Simulation summary

DFT-r2SCAN run on Sc7Pd39BeSn8Si (space group Imm2) finished: E_f = -0.67 eV per atom
DFT-PBEsol run on cubic GaInO12W3 (space group P213) finished: E_f = -2.02 eV per atom
r2SCAN+rVV10 run on triclinic Cl6GaTl (space group P-1) finished: V/N = 25.8 Å³/atom
r2SCAN+rVV10 run on monoclinic F4InO2Sb (space group P21/c), (100) surface plane (remark: from the mean of two faces 1.8 eV apart) finished: ionization potential (semilocal DFT) = 7.96 eV, electron affinity χ from a semilocal functional = 5.95 eV
DFT-r2SCAN run on LiSrBiMoO6 (space group P21) finished: compression modulus = 59 GPa
DFT-HSE06 run on orthorhombic AlC3Sc3 (space group Pnma) finished: computed minimum direct energy gap = 0.65 eV
DFT-r2SCAN run on orthorhombic chromium diboride (space group Pbam) finished: mass per unit volume = 4.77 g/cm³, E_compound − E_competing phases = 205 meV atom⁻¹, atomisation energy per atom = 5.44 eV per atom, Fermi-level density of states = 0.20 per eV per atom [measured: CrB2 (P6/mmm): density 5.15 g/cm³]
DFT-r2SCAN run on tetragonal GaPt2Zn (space group I4/mmm) finished: E_f = -0.61 eV per atom
DFT-PBEsol run on CuCdSb (space group F-43m) finished: V/N = 20.4 Å³/atom
r2SCAN+U run on Cu2Ti4O9 (space group C2/m) finished: computed E_gap = 1.30 eV
r2SCAN+rVV10 run on orthorhombic Cs5PtRbTe2 (space group Pnma) finished: V/N = 45.4 Å³/atom
r2SCAN+rVV10 run on ilmenite NaSbO3 (space group R-3), (0001) surface finished: surface energy = 0.47 J m-2
DFT-r2SCAN run on orthorhombic AlSi2Y2 (space group Immm), (011) surface plane finished: vacuum work function = 4.33 eV
DFT-r2SCAN run on KPtAsS2 (space group P21) finished: separation ΔE between the top valence band and the next lower band at the hole band edge = 0.00 eV
band alignment in G0W0 (on r2SCAN's bands) run on orthorhombic AlAs2Cs2Li (space group Ibam), (010) surface plane finished: IP (G0W0) = 2.35 eV, one-shot GW electron affinity at the most stable facet = -0.27 eV
r2SCAN+rVV10 run on monoclinic CdSe3Zn2 (space group Cc) finished: E_f = -0.79 eV per atom